{"compound": "Al2Cu2Ni", "space_group": "R3m", "system": "indium substituting for aluminum (next to 6 Al and 6 Cu), substitution level 1/14", "method": "r²SCAN", "lattice parameter along the a axis [Å]": 2.702, "c [Å]": 30.36, "average nearest-neighbor distance at the 12-coordinate dopant site [Å]": 2.717, "lattice volume change on a per-atom basis [%]": 1.844}